Calculated properties

Crystal; Symmetry; System; Method; Remark; Result
Cu2Al2Se3S; C2; F on Se's site, site 2a at 0 0.73 0; DFT-HSE06; -; "transition level above valence band (+1/-1) 1.82 eV; transition level below conduction band (+1/-1) 0.64 eV"
Sr6TiO8; Fm-3m; N on O's site, site 24e at 0.2 0 0; r2SCAN with HSE06 band edges; further charges may be stable; "unpaired electrons (charge +3) 0.00; unpaired electrons (charge 0) 1; unpaired electrons (charge -1) 0.00"
YPtGe; Pnma; (100) surface, ending in half a plane of Y over Ge; DFT-r2SCAN; -; outer atoms move out from slab middle (Y) -0.21 Å
wurtzite ZnO; No. 186; Sc incorporated on the Zn sublattice, optimal growth conditions for forming the defect; r2SCAN with HSE06 band edges; further charges may be stable; "formation energy with Fermi level at valence band top (charge +1) -1.82 eV; formation energy with Fermi level at valence band top (charge 0) 0.68 eV"
inverse spinel MgGa2O4; No. 91; Ga vacancy, 4b site (0.5, 0.24, 0); r2SCAN with HSE06 band edges; -; "zero phonon line (electron capture at charge -2) 1.52 eV; relaxation energy (electron capture at charge -2) 1.02 eV; mean phonon energy (electron capture at charge -2) 63 meV; lower bound on the Huang Rhys factor (electron capture at charge -2) 16.2; classical barrier to nonradiative capture (electron capture at charge -2) 0.06 eV"
Mg2SnGeP4; I-4; V on Sn's site; DFT-HSE06; -; "transition level above valence band (+1/0) 0.04 eV; transition level below conduction band (+1/0) 2.24 eV; transition level above valence band (0/-1) 0.86 eV; transition level below conduction band (0/-1) 1.41 eV"
HfZrO4; No. 7; W-Si pair (W_{Hf}–Si_{Hf}), long-range-ordered alloy; PBE0; "some electrons of Si_Hf–W_Hf(-6) may be the host's own; Si_Hf–W_Hf(-6) may not be converged; the host may rearrange around Si_Hf–W_Hf(-6); some electrons of Si_Hf(-2) may be the host's own; some electrons of W_Hf(-4) may be the host's own"; binding energy (positive if they attract) (Si_Hf(-2) + W_Hf(-4) → Si_Hf–W_Hf(-6)) -0.38 eV
4H-ZnS; No. 186; Fe incorporated on the Zn sublattice, Wyck. 2a, frac. coords. 0 0 0; r2SCAN with HSE06 band edges; -; emission width at 300 K (electron capture at charge +1) 0.30 eV
Zn3Mo2O9; P21/m; Al on Zn's site, site 2a at 0 0 0, in the growth that favours it most; r2SCAN with HSE06 band edges; further charges may be stable; "formation energy with Fermi level at valence band top (charge +1) -2.18 eV; formation energy with Fermi level at valence band top (charge 0) 0.97 eV; formation energy with Fermi level at valence band top (charge -1) 5.81 eV"
CdZn3S4(110) surface; No. 215; CdZnS2 termination above S, from the bulk band edges; DFT-HSE06; -; ionization energy 6.63 eV
A15 Nb3Sn(211) surface; No. 223; Nb termination above NbSn; DFT-r2SCAN; -; outer atoms move out from slab middle (Nb) -0.32 Å
Cd5SeS4; No. 160; F incorporated on the Se sublattice; DD-RSH-CAM; further charges may be stable; "transition level above valence band (+1/-1) 2.17 eV; transition level below conduction band (+1/-1) 0.05 eV"